Computed values

We ran SCAN on tetragonal Sc2TiInN (P4/mmm) and found that its near-Fermi-level density of states (DOS, window half-width ≈ 0.4 eV) is 0.694 states/eV per atom. When tetragonal Y3Au2Zn (P4/mmm) is calculated with AM05, the near-Fermi-level density of states (DOS, window half-width ≈ 0.4 eV) is 0.739 states/eV per atom. We ran HSE06 hybrid DFT on monoclinic Ta4ZrNbC2N4 (Cm) and found that its near-Fermi-level density of states (DOS, window half-width ≈ 0.4 eV) is 0.242 states/eV per atom and its formation energy referenced to the Pm phases of Ta2NbCN2 and Ta2ZrCN2 is 3.557 meV atom⁻¹. We ran HSE06 hybrid DFT on monoclinic In2Al2N3As (Cm) and found that its near-Fermi-level density of states (DOS, window half-width ≈ 0.4 eV) is 0.098 states/eV per atom. We ran r²SCAN+rVV10 on tetragonal Ti8Fe2ZnCd (I4/mmm) and found that its near-Fermi-level density of states (DOS, window half-width ≈ 0.4 eV) is 0.698 states/eV per atom. When trigonal Ba3FeBi2O9 (P-3m1) (under +4.5% shear between [11-20] and [1-100]) is calculated with r²SCAN+rVV10, the near-Fermi-level density of states (DOS, window half-width ≈ 0.4 eV) is 0.085 states/eV per atom, the spin polarisation of the electronic states near the Fermi level is -19.12 % and the maximum atom-resolved spin moment is 3.842 μ_B. We ran optB88-vdW on TaTi3C2 (P-3m1) and found that its near-Fermi-level density of states (DOS, window half-width ≈ 0.4 eV) is 0.837 states/eV per atom. When monoclinic SnPbGe7Si (Cm) is calculated with BEEF-vdW, the near-Fermi-level density of states (DOS, window half-width ≈ 0.4 eV) is 0.104 states/eV per atom. When monoclinic NbNiPt (C2/c) is calculated with N12, the near-Fermi-level density of states (DOS, window half-width ≈ 0.4 eV) is 0.700 states/eV per atom and the formation energy referenced to the Immm phases of NbPt2 and NbNi2 is -16.11 meV atom⁻¹. We ran SOGGA on BaRh6Si4 (P-6m2) and found that its near-Fermi-level density of states (DOS, window half-width ≈ 0.4 eV) is 0.358 states/eV per atom. We ran SCAN+rVV10 on trigonal SnGeSi4 (P3m1) (uniaxial ε_[0001] = +1.6%, ε⊥ = 0) and found that its near-Fermi-level density of states (DOS, window half-width ≈ 0.4 eV) is 0.084 states/eV per atom. When trigonal Ga2Al4N5P (P3m1) (+1.5% (11-20) biaxial strain) is calculated with HSEsol+SOC, the near-Fermi-level density of states (DOS, window half-width ≈ 0.4 eV) is 0.035 states/eV per atom, the E(ε) − E(0) is 5.683 meV atom⁻¹ and the average in-plane stress (σxx + σyy)/2 (tensile > 0) is 5.262 GPa.